Computed values

1. Mg5ZnO6 (space group R32), +0.5% biaxial strain parallel to (0001): r²SCAN out-of-plane strain normal to (0001) -0.352 %
2. KSePS (space group Cc): r²SCAN mean atomic volume 29.2 Å³/atom
3. InSi2 (space group R-3m): HSE calculated band gap 0.00 eV
4. IrCu8 (space group I4/mmm), uniaxial [110] strain of -0.75%: GGA-PBEsol mean atomic volume 11.7 Å³/atom
5. K2SbO3F (space group I4mm): GGA-PBEsol mean atomic volume 15.1 Å³/atom
6. AgMg2AlTe4 (space group I-42m), under an applied pressure of 1.5 GPa: HSE mean atomic volume 31.2 Å³/atom
7. Tl2HfBr2I4 (space group C2/m): PBEsol0 calculated band gap 3.63 eV
8. Pt4ZnCuAl2 (space group Cmmm): HSE bulk elastic modulus 205 GPa
9. PdAuIn2 (space group P4/mmm), under an applied pressure of 10 GPa: r2SCAN+SOC calculated band gap 0.00 eV
10. Mg2Al2S2Se3 (space group P-3m1), uniaxial [1-100] strain of -4.5%: PET-OMAD-S+D3(BJ) (machine-learned potential) mean atomic volume 20.4 Å³/atom
11. Sn3GeO8 (space group P-4m2): HSE calculated minimum direct energy gap 3.471 eV
12. MgBe2P2 (space group P-3m1): GGA-PBEsol mean atomic volume 14.1 Å³/atom
13. Zr4S5Te3 (space group P3m1): BEEF-vdW ΔE_f -1.32 eV per atom
14. YTiSe (space group P4/nmm): MACE-MPA-0 (machine-learned potential) mean atomic volume 22.7 Å³/atom
15. MgZrZn6 (space group P4/mmm): r²SCAN near-Fermi-level density of states (DOS, window half-width ≈ 0.2 eV) 0.516 states/eV per atom
16. Ni4N (space group Pm-3m): mBEEF ΔE_f 0.15 eV per atom
17. BaMgSe2 (space group Cmcm): r²SCAN (remark: without LO-TO splitting) top zone-centre optical mode 319 cm^-1
18. In4PAsSb2 (space group P3m1): HSEsol calculated band gap 0.00 eV
19. rock-salt ZrN (space group Fm-3m), +2.25% shear strain between [001] and [110]: r²SCAN wavenumber of the lowest-lying optical phonon at the Brillouin zone centre (negative if imaginary) 483.3 cm^-1
20. BaSi (space group Pnma): GGA-PBEsol calculated band gap 0.00 eV
21. WMoRhCu (space group Pmmm): r²SCAN volumetric mass density 13.11 g/cm3, nearest-neighbor distance averaged over all atoms 2.665 Å, unit cell dimension a 3.696 Å, b 3.842 Å, cell length c 3.980 Å, ⟨d⟩ from the Cu site to its 12 NNs 2.716 Å
22. NaTaO3 (space group R3c): WC calculated band gap 2.91 eV [lab value: NaTaO3 (perovskite, Pnma): band gap 4.0 eV (approximate)]
23. BaCu2Si (space group R-3m): GGA-PBEsol mean atomic volume 20.6 Å³/atom
24. Ca2Zn4B4ON (space group Cmmm): BEEF-vdW calculated band gap 0.00 eV